First-principles data

| formula | symmetry | system | functional | computed smallest direct gap [eV] | lab value |
|---|---|---|---|---|---|
| antifluorite sodium monosulfide | Fm3̄m | - | DFT (PBE) | 2.445 | - |
| In2AlP3 | I-4m2 | - | DFT (PBE) | 1.167 | - |
| 2H-SiC | P63mc | - | rSCAN | 4.489 | SiC (cubic, F-43m): smallest direct gap 6.0 eV (300 K) |
| rock-salt BaSe | Fm-3m | +0.75% biaxial strain in the (001) plane | DFT (PBEsol) | 2.013 | unstrained BaSe (NaCl type, Fm-3m): smallest direct gap 3.66 eV (single crystal, 2 K, direct gap at X point) |